DFT results

mBEEF gives Sn$_2$TiTe$_2$Se$_4$ [C2/m, No. 12] (remark: doubtful: it includes the strain energy of another functional's geometry) an energy of mixing from Sn2TiSe6 and Sn2TiTe6 in the P-31m structure of 17.54 meV/atom.